Simulation summary

According to PET-OMat-S (machine-learned potential), BaSrPdAg (C2) has a bulk modulus K of 27 GPa.

According to DFT (r2SCAN), HfTa<sub>2</sub>Co<sub>4</sub>Ge<sub>2</sub>Si<sub>2</sub> (Immm) has a mean Hf–neighbor distance (6 nearest neighbors) of 2.681 Å.

According to WC, TaVCrC2 (R3m) has a density of states within about 0.2 eV of the Fermi energy of 0.694 states/eV per atom.

At the DFT (PBEsol) level, the (001) surface of CoCu2 (I4/mmm) (16.5 Å film) shows a surface energy γ of 1.82 J/m^2.

According to DFT (PBEsol), the (010) HfPdSi surface (P2<sub>1</sub>/m) (3.9 Å thick film) has a surface energy γ of 2.31 J/m^2.

According to DFT (PBEsol), the (010) MgMnBi<sub>2</sub>S<sub>4</sub>Cl<sub>2</sub> surface (C2/m) (3.8 Å thick film) (remark: not the ground state) has an EA of 4.29 eV.

At the DFT (PBEsol) level, neutral In on the La site in La<sub>2</sub>Pt<sub>3</sub>InGa<sub>4</sub> (P-4m2) (30-atom simulation cell) shows a density of states within about 0.4 eV of the Fermi energy of 0.518 states/eV per atom.

According to DFT (PBEsol), Cs<sub>2</sub>InCrI<sub>3</sub>Cl<sub>3</sub> (Fmm2) has an effective mass of electrons of 0.30 mₑ.

At the SG4 level, the (10-10) Mo<sub>2</sub>CoNi<sub>2</sub>Si<sub>4</sub> surface (P-3m1) (9.8 Å thick film) shows a theoretical bandgap of 0.00 eV.

At the DFT (r2SCAN) level, the (001) SrOsO<sub>3</sub> surface (C2/m) (4.1 Å thick film) shows an EA of 3.69 eV.

At the r²SCAN+SOC level, the (11-20) surface of SrMg2Pt (R3m) (6.9 Å film) shows an electron work function of 2.81 eV.

According to BEEF-vdW, Ir on the Si site (site 2 of 2) in FeSi<sub>2</sub> (Cmce) (substituted fraction x = 1/16) (remark: doubtful: it includes the strain energy of another functional's geometry) has a substitutional energy of 1.92 eV.

At the MACE-MPA-0 (machine-learned potential) level, Zr<sub>3</sub>SnSi (Cmmm) shows a bulk modulus K of 111 GPa.

According to DFT (r2SCAN), the (100) VCo<sub>4</sub>Ga<sub>3</sub> surface (I4/mmm) (6.0 Å thick film) (remark: doubtful) has a surface energy γ of 1.95 J/m^2.

At the SCAN+rVV10 level, neutral Au on the Al site in Hf<sub>3</sub>Au<sub>2</sub>Al (Fd-3m) (24-atom supercell, elemental reference states) shows an E<sub>form</sub> of 0.94 eV.

According to DFT (r2SCAN), Hg<sub>3</sub>STe<sub>2</sub> (Cm) has a unit-cell parameter a of 7.766 Å, a lattice parameter b of 13.55 Å, a length of lattice vector c of 4.507 Å, a density of 7.643 g/cm³, a mean NN distance of 2.665 Å and a mean S–neighbor distance (4 nearest neighbors) of 2.607 Å.

According to hybrid DFT (HSE06), the (001) Pt<sub>2</sub>AuZn<sub>6</sub> surface (C2/m) (15.7 Å thick film) has a theoretical bandgap of 0.00 eV.

According to DFT (r2SCAN), the (100) Ti<sub>2</sub>Mo<sub>3</sub>Si<sub>3</sub> surface (Ibam) (9.6 Å thick film) has a density of states within about 0.2 eV of the Fermi energy of 0.851 states/eV per atom.

According to TM, Pd on the Hf site in NaCl-type HfC (x_Pd = 12.5%) has a density of states within about 0.4 eV of the Fermi energy of 0.150 states/eV per atom.

At the DFT (r2SCAN) level, the neutral Y vacancy (site 2 of 5) in LaY<sub>14</sub>Zr (P4/mmm) (32-atom supercell, elemental reference states) shows an E<sub>form</sub> of 1.99 eV.

At the hybrid DFT (HSE06) level, Cl on the O site in a sheet of Sr<sub>2</sub>ZnO<sub>2</sub>I<sub>2</sub> (substituted fraction x = 1/8) shows a theoretical maximum bandgap in the neighbourhood of the Fermi energy of 2.908 eV and a theoretical energy separation between the highest filled and lowest empty states of 0.000 eV.

According to MS1, Ce<sub>3</sub>SnS<sub>8</sub> (Pm-3m) (remark: doubtful: the cell and its end members may not have kept one structure) has a formation energy referenced to the Fm-3m phases of CeS<sub>2</sub> and SnS<sub>2</sub> of 17.31 meV per atom.

According to hybrid DFT (HSE06), a slab cut parallel to the (110) plane of Mg<sub>2</sub>YAg (thickness ~7 Å, Hg replacing the outermost Mg atoms) has an electron work function of 3.57 eV.

According to DFT (PBEsol), the (001) surface of Na3Ca2BiO6 (Fddd) (14.9 Å film) has an E<sub>vac</sub> − E<sub>VBM</sub> of 4.24 eV.